Calculated properties

PBEsol ΔSCF on r2SCAN+rVV10 geometries run on amorphous SiO2 with a surface Si-CH3 density of 4.1 nm⁻², Cl atom (bonded to Al; one of 3 alike) of intact adsorbed AlCl3, adsorbate coverage of 0.69 per nm² (remark: its lab check passed, but had no case like this; one small patch, and a learned potential made the glass) finished: Cl 2p3/2 core-level binding energy (CLBE, from the surface's pre-adsorption vacuum level, aligned to one measured peak) = 203.83 eV
HSE06 ΔSCF on r2SCAN+rVV10 geometries run on bare Si(100), with buckled dimers (p(2×2)), Cl atom (bonded to Si of the surface; one of 2 alike) of reacted MoOCl4 (split into Cl2MoO (on Si) and 2 × Cl (on Si)), coverage 0.85 per nm² (remark: its lab check passed, but had no case like this; other products may be lower) finished: Cl 2p3/2 core-level binding energy (CLBE, from the surface's pre-adsorption vacuum level, aligned to one measured peak) = 203.95 eV
r2SCAN ΔSCF on r2SCAN+rVV10 geometries run on clean Ru(0001) surface, Cl atom (in Cl3OW; bonded to W, and to 2 Ru of the surface) of reacted WOCl4 (split into Cl3OW (on Ru) and Cl (on Ru)), adsorbate coverage of 0.99 per nm² (remark: its lab check passed, but had no case like this; other products may be lower) finished: Cl 2p3/2 core-level binding energy (CLBE, Fermi-level reference, aligned to one measured peak) = 198.68 eV
PBEsol ΔSCF on r2SCAN+rVV10 geometries run on Al2O3(0001) (α phase, clean surface), Cl atom (bonded to Al, and to Al of the surface) of intact adsorbed AlMe2Cl, adsorbate coverage of 0.73 per nm² (remark: its lab check passed, but had no case like this) finished: Cl 2p3/2 core-level binding energy (CLBE, from the surface's pre-adsorption vacuum level, aligned to one measured peak) = 204.91 eV
r2SCAN ΔSCF on r2SCAN+rVV10 geometries run on clean Mo(110) surface, Cl atom (in Cl4Ta; bonded to Ta, and to 2 Mo of the surface; one of 2 alike) of the adsorbed product of the step TaCl5 → TaCl4* + Cl*, adsorbate coverage of 0.89 per nm² (remark: its lab check passed, but had no case like this; the product may have lower forms) finished: Cl 2p3/2 core-level binding energy (CLBE, Fermi-level reference, aligned to one measured peak) = 199.23 eV
PBEsol ΔSCF on r2SCAN+rVV10 geometries run on a-HfO2 (6.7 F/nm²), Cl atom (in ClMoO2; bonded to Mo) of reacted MoO2Cl2 (split into ClMoO2 (on Hf and O) and Cl (on Hf)), adsorbate coverage of 0.84 per nm² (remark: its lab check passed, but had no case like this; one small patch, and a learned potential made the glass; the surface is metastable, as it has a lower form; other products may be lower) finished: Cl 2p3/2 core-level binding energy (CLBE, from the surface's pre-adsorption vacuum level, aligned to one measured peak) = 205.34 eV
r2SCAN ΔSCF on r2SCAN+rVV10 geometries run on bare RuAl(110), Cl atom (in Cl4W; bonded to W; one of 2 alike) of reacted WCl6 (split into Cl4W (on Al and Ru) and 2 × Cl (on Al and Ru)), coverage 1.00 per nm² (remark: its lab check passed, but had no case like this; other products may be lower) finished: Cl 2p3/2 core-level binding energy (CLBE, Fermi-level reference, aligned to one measured peak) = 198.62 eV